{"compound": "reaction IrF5(g) + e⁻ → IrF4⁺(g) + F(g) + 2e⁻", "method": "CCSD(T)//ωB97X-D3(BJ)", "remark": "not checked against measurements; a ground state's spin is unsure", "thermodynamic threshold (T = 0 K) [eV]": 13.99}
{"compound": "the gas-phase dissociative electron attachment e⁻ + SiH2(PH3) → SiH(PH3) + H⁻", "method": "PBE0-D3(BJ)//ωB97X-D3(BJ)", "remark": "not checked against measurements", "thermodynamic threshold (T = 0 K) [eV]": 2.47}
{"compound": "the gas-phase ion-pair formation e⁻ + FeH(CO)2 → FeH(CO)⁻ + CO⁺ + e⁻", "method": "CCSD(T)//ωB97X-D3(BJ)", "remark": "not checked against measurements; a ground state's spin is unsure", "thermodynamic threshold (T = 0 K) [eV]": 13.57}
{"compound": "gas-phase dissociative ionization e⁻ + SiH3(iPr-amd) → SiH2(iPr-amd) + H⁺ + 2 e⁻", "system": "iPr-amd: N,N'-diisopropylacetamidinato", "method": "B2GP-PLYP-D3(BJ)//ωB97X-D3(BJ)", "remark": "not checked against measurements", "thermodynamic threshold (T = 0 K) [eV]": 17.25}